amorphous In-Ga oxide (In:Ga = 3:1), Ga atom (bonded to 5 O; to 4 O without the defect; 3.59 Å from the defect) at an O vacancy with one H 3.7 Å away (charge -1; as H on metal; the missing O was bonded to 2 In and 1 Ga; the metals nearest to the vacant site are In at 2.0 Å, In at 2.0 Å, In at 3.4 Å, In at 3.4 Å and In at 3.5 Å)
functional: LAK on r2SCAN geometries
remark: such values missed their lab check; a learned potential made the glass; metals trap two of the electrons, and in HSE06 such forms are almost never as stable as charge +1
⁷¹Ga NMR quadrupolar coupling parameter C_Q: -5.5 MHz